Calculated properties

PBE gives Al1 Ga2 P3 (Cm, No. 8) an E − E(Cmc21 order, 44% unlike pairs) of -0.036 meV/atom.